Crystal & Symmetry & System & Theory & Remark & Result \\
\hline
NbRu₆Al₅ & C2/m & Pb_{Al} (site 3 of 3), 1 out of 10 & DFT-HSE06 & - & electronic density of states near the Fermi level (within about 0.4 eV) 0.380 states/eV per atom \\
filled β-Mn-type Mo₃Pd₂N & - & S_{N}, 1 out of 4 & DFT-r2SCAN & - & electronic density of states near the Fermi level (within about 0.4 eV) 0.542 states/eV per atom \\
PtPdTe₃Se & - & V_{Se}⁰ in a sheet, supercell of 24 atoms & DFT-HSE06 & - & electronic density of states near the Fermi level (within about 0.4 eV) 0.295 states/eV per atom \\
Hf₂CoAl₈ & P4/mmm & V_{Al}⁰ (site 2 of 3), supercell of 33 atoms & DFT-PBEsol & - & electronic density of states near the Fermi level (within about 0.4 eV) 0.369 states/eV per atom \\
Ge7Si3C6 & Cm & P substituting for C (site 1 of 6), 16.7% P & DFT (LDA) & - & electronic density of states near the Fermi level (within about 0.4 eV) 0.176 states/eV per atom \\
ordered PtSe₁.₆Te₀.₄ & P3̄m1 & Ptᵢ⁰, supercell of 45 atoms & HSE06+D3(BJ) & - & electronic density of states near the Fermi level (within about 0.4 eV) 0.207 states/eV per atom \\
MgY₂N & P6₃/mmc & - & DFT (LDA) & - & electronic density of states near the Fermi level (within about 0.4 eV) 0.844 states/eV per atom \\
Ba2NiCu & R3m & neutral Cu vacancy, 28-atom cell & MS-PBEl & - & electronic density of states near the Fermi level (within about 0.4 eV) 0.820 states/eV per atom \\
YRh₄Ga₂Al & R3̄m & V_{Y}⁰, supercell of 32 atoms & DFT-PBEsol & - & electronic density of states near the Fermi level (within about 0.4 eV) 0.250 states/eV per atom \\
Pt7In & Fm-3m & Cd substituting for In, 1 in 8 & DFT-HSE06 & - & electronic density of states near the Fermi level (within about 0.4 eV) 0.915 states/eV per atom \\
Nb₂Rh₉Zn & P4/mmm & V_{Rh}⁰ (site 1 of 4), supercell of 48 atoms & HSE03 & - & electronic density of states near the Fermi level (within about 0.4 eV) 0.610 states/eV per atom \\
HfW₂MoSi₈ & Fmmm & Ge_{Si} (next to 1 Mo, 5 Si and 4 W), 1 out of 16 & r²SCAN+SOC & - & electronic density of states near the Fermi level (within about 0.4 eV) 0.271 states/eV per atom \\
In₃Au₃PdSn₂ & P3m1 & Cd_{Sn} (10-fold site), 1 out of 8 & HSE12s & - & electronic density of states near the Fermi level (within about 0.4 eV) 0.277 states/eV per atom \\
calcium nickel nitride (CaNiN) & P4₂/mmc & C_{N}, 1 out of 8 & DFT-r2SCAN & - & electronic density of states near the Fermi level (within about 0.4 eV) 0.441 states/eV per atom \\
RuCoAl2 & Cmmm & - & DFT-PBEsol & doubtful: it relaxed to a cell whose proportions differ from the given one's by over 8% & electronic density of states near the Fermi level (within about 0.4 eV) 0.622 states/eV per atom; Voigt–Reuss–Hill shear modulus 118.6 GPa; aggregate Young's modulus Y (VRH) 297.9 GPa; C11 325.7 GPa; C12 132.4 GPa; C13 142.9 GPa \\
Ta₃Ru & Pm3̄n & - & AM05 & - & electronic density of states near the Fermi level (within about 0.4 eV) 0.634 states/eV per atom \\
NiCu₈ & I4/mmm & - & DFT-r2SCAN & - & electronic density of states near the Fermi level (within about 0.4 eV) 0.357 states/eV per atom \\
HfNi2B2 & I4/mmm & neutral Ni-on-B antisite, 25-atom cell & DFT-PBEsol & - & electronic density of states near the Fermi level (within about 0.4 eV) 0.577 states/eV per atom \\
YHfGe & P4/nmm & neutral Y-on-Hf antisite, 24-atom cell & DFT-PBEsol & - & electronic density of states near the Fermi level (within about 0.4 eV) 0.817 states/eV per atom \\
Cr₂As & P4/nmm & Mn_{Cr} (9-fold site), 1 out of 16 & DFT-r2SCAN & doubtful & electronic density of states near the Fermi level (within about 0.4 eV) 0.577 states/eV per atom; electron spin polarization in an energy window around EF -10.15 %; maximum local spin moment 3.969 Bohr magnetons \\
RuNiAl₁₂ & Amm2 & - & OFR2 & - & electronic density of states near the Fermi level (within about 0.4 eV) 0.395 states/eV per atom \\
Ti₂Co₂NiSi₄ & P3̄m1 & Cu_{Co}, Cu doping level: 25% & DFT-HSE06 & doubtful: the average over energy may be far from the value at the Fermi level itself, and can even change the other way & electronic density of states near the Fermi level (within about 0.4 eV) 0.263 states/eV per atom \\
Fe₁₅Ni & Pm3̄m & - & DFT-r2SCAN & - & electronic density of states near the Fermi level (within about 0.4 eV) 0.650 states/eV per atom; electron spin polarization in an energy window around EF -56.51 %; maximum local spin moment 2.832 Bohr magnetons \\
CaCu₃Ir₄O₁₂ & Im3̄ & Ni_{Cu}, 1 out of 6 & SG4 & - & electronic density of states near the Fermi level (within about 0.4 eV) 0.698 states/eV per atom \\
Ag₂₆Ge & Fm3̄m & - & DFT-PBEsol & - & electronic density of states near the Fermi level (within about 0.4 eV) 0.278 states/eV per atom \\
Ca₃La₂ & R3̄m & V_{Ca}⁰ (next to 9 Ca and 3 La), supercell of 35 atoms & HSE12s & - & electronic density of states near the Fermi level (within about 0.4 eV) 1.101 states/eV per atom \\
NiAu₂Zn & P4/mmm & V_{Zn}⁰, supercell of 32 atoms & DFT-PBEsol & doubtful & electronic density of states near the Fermi level (within about 0.4 eV) 0.507 states/eV per atom \\
SrGa6 & P4/nbm & - & vdW-DF-C09 & - & electronic density of states near the Fermi level (within about 0.4 eV) 0.252 states/eV per atom \\
SrAg8Ga4 & P-1 & Cu substituting for Ag (10-fold site), 1 in 16 & DFT-HSE06 & - & electronic density of states near the Fermi level (within about 0.4 eV) 0.261 states/eV per atom \\
Hf₂CoNi & P4/mmm & Ti_{Hf}, 1 out of 16 & HSEsol & doubtful: the cells may differ in a second way, such as a distortion that only some of them made, so their differences needn't come from the stated change & electronic density of states near the Fermi level (within about 0.4 eV) 0.592 states/eV per atom \\
SrScSb & I4/mmm & Sb_{Sc}⁰, supercell of 30 atoms & HSE12s & - & electronic density of states near the Fermi level (within about 0.4 eV) 0.564 states/eV per atom \\
La₂Ag₃GaAl₄ & P4̄m2 & Al_{La}⁰, supercell of 30 atoms & DFT-HSE06 & - & electronic density of states near the Fermi level (within about 0.4 eV) 0.358 states/eV per atom \\